Calculated properties

- Ba3ZnTiWO9 in P3m1, #156: r²SCANh calculated minimum direct band gap 4.29 eV, calculated SOC-corrected band gap 4.06 eV, calculated density 7.12 g/cm^3, decomposition energy ΔEd (compound minus competing phases) 2 meV/atom
- LiCa2Nb3O10 in P2_1/c, #14: HSE06 calculated minimum direct band gap 3.74 eV
- Mn2TiO6 in P-31m: HSE06 calculated minimum direct band gap 3.04 eV
- hexagonal ZnTiO3: PBE0 calculated minimum direct band gap 5.64 eV, calculated density 5.20 g/cm^3, decomposition energy ΔEd (compound minus competing phases) 24 meV/atom [experimental value: band gap = 3.1 eV, density = 5.16 g/cm³]
- CaCd3O4 in Cmmm: r²SCANh calculated minimum direct band gap 1.54 eV, calculated density 7.01 g/cm^3, decomposition energy ΔEd (compound minus competing phases) 2 meV/atom
- Mg3BiSb in P3m1, #156: HSE06 calculated minimum direct band gap 0.97 eV, calculated density 4.98 g/cm^3, decomposition energy ΔEd (compound minus competing phases) 8 meV/atom
- Cu6SnO8 in Fm-3m, #225: r²SCAN+U calculated minimum direct band gap 1.27 eV
- VBO4 in I-4, #82: HSE06 calculated minimum direct band gap 4.55 eV